{"compound": "pristine (-111) facet of m-HfO2", "system": "F atom (bonded to Hf of the surface; F-surface Hf 1.96 Å) of reacted NF3 (split into NO (with O from the slab, with no bond to the surface) and 3 × F (on Hf)), adsorbed at an areal density of 0.76/nm²", "method": "HSE06 ΔSCF on r²SCAN+rVV10 geometries", "remark": "its lab check passed, but had no case like this; other products may be lower", "BE(F 1s) relative to E_vac of the surface prior to adsorption (single-line experimental calibration) [eV]": 689.18}